Simulation summary

r2SCAN predicts that interstitial H in a stack of orthorhombic Hf0.5Zr0.5O2 between W(001) electrodes with 6.0 more O per nm² (0.9 Å from the electrode's outer plane at interface 2, 7.5×10¹³ per cm²) (remark: one site in one model) has a number of electrons the electrode gains from the defect, from Bader analysis of -0.35, a distance from the H atom to its nearest bonded neighbour, W of 1.87 angstrom and a Bader partial charge of H of -0.46 e.

LAK gives N_i in a supercell of amorphous HfO2 between TiN(001) electrode slabs (2.2 Å from the outermost atomic plane of the electrode at interface 1, 8.6×10¹³ cm⁻²) (remark: one site in one model; the defect moves or rebonds away from this site) a number of electrons the electrode gains from the defect, from Bader analysis of -1.36 and a Bader partial charge of N of -1.80 e.

PBEsol predicts that H_i in a supercell of m-ZrO2(010) between TiN(001) electrode slabs with an added 5.5 O per nm² (2.0 Å from the outermost atomic plane of the electrode at interface 1, 9.2×10¹³ cm⁻²) (remark: one site in one model) has a number of electrons the electrode gains from the defect, from Bader analysis of 0.34 and a Bader partial charge of H of 0.59 e.

PBEsol predicts that a V_O in an a-Al2O3 stack with Mo(110) electrodes on both sides and 6.2 excess O/nm² (mixed Al/Mo site (1 Al, 3 Mo), 1.2 Å from the electrode's outermost plane at interface 2, 8.9×10¹³ cm⁻²) (remark: one site in one model) has a number of electrons the electrode gains from the defect, from Bader analysis of 0.92.

LAK gives Cl on O's site in a stack of amorphous Al2O3 between TaN(001) electrodes with 4.8 more O per nm² (mixed Al/Ta site (2 Al, 1 Ta), 2.0 Å from the electrode's outermost plane at interface 1, 8.0×10¹³ cm⁻²) (remark: one site in one model) a number of electrons the electrode gains from the defect, from Bader analysis of 0.46 and a Bader partial charge of Cl of -0.83 e.

LAK gives an O vacancy in a stack of amorphous Al2O3 sandwiched between TiN(001) electrodes (interface 1, a-Al2O3 side, 3.8 Å from the electrode's surface plane, site bonded to 3 Al, 8.6×10¹³ /cm²) (remark: one site in one model; unstable Bader basins) a number of electrons the electrode gains from the defect, from Bader analysis of 0.05.

PBEsol gives interstitial O in a stack with an a-HfO2 dielectric and W(110) top and bottom electrodes (2.2 Å from the outermost atomic plane of the electrode at interface 2, 8.8×10¹³ cm⁻²) (remark: one site in one model; includes another atom's leaving its site) a number of electrons the electrode gains from the defect, from Bader analysis of -0.89 and a Bader partial charge of O of -1.27 e.

HSE06 predicts that F on the O site of o-Hf0.5Zr0.5O2 sandwiched between TiN(111) electrodes having 5.6 more O per nm² (mixed Ti/Zr site (3 Ti, 1 Zr), 1.3 Å from the electrode's outermost plane at interface 2, 6.3×10¹³ cm⁻²) (remark: one site in one model; run without spin) has a number of electrons the electrode gains from the defect, from Bader analysis of 0.49 and a Bader partial charge of F of -0.87 e.

PBEsol predicts that H on O's site in a stack of monoclinic HfO2(001) between TaN(001) electrodes (mixed Hf/Ta site (2 Hf, 1 Ta), 2.3 Å from the electrode's outermost plane at interface 1, 7.5×10¹³ cm⁻²) (remark: one site in one model; the defect moves or rebonds away from this site) has a number of electrons the electrode gains from the defect, from Bader analysis of 0.67 and a Bader partial charge of H of -0.55 e.

LAK predicts that interstitial H in a stack of amorphous HfO2 and amorphous SiO2 between TiN(001) electrodes with 1.7 more O per nm² (1.0 Å from the electrode's outer plane at interface 1 (with the amorphous HfO2), 8.6×10¹³ per cm²) (remark: one site in one model) has a number of electrons the electrode gains from the defect, from Bader analysis of 0.36 and a Bader partial charge of H of 0.41 e.

r2SCAN gives substitutional Al at the Hf site in an amorphous HfO2 stack between Ti3AlC(001) electrodes (mixed Al/O site (1 Al, 5 O), 2.9 Å from the electrode's outermost plane at interface 1, 7.2×10¹³ cm⁻²) (remark: one site in one model) a number of electrons the electrode gains from the defect, from Bader analysis of -0.66, a distance from the Al atom to its nearest bonded neighbour, O of 1.74 angstrom and a Bader partial charge of Al of 2.58 e.

LAK predicts that Cl on O's site in a stack of amorphous SiO2 between Ru(0001) electrodes with 1.1 more O per nm² (2.1 Å from the electrode's outer plane at interface 1, at a site bonded to 1 Ru + 1 Si, 10.5×10¹³ per cm²) (remark: one site in one model; the defect moves or rebonds away from this site) has a number of electrons the electrode gains from the defect, from Bader analysis of 0.07 and a Bader partial charge of Cl of -0.53 e.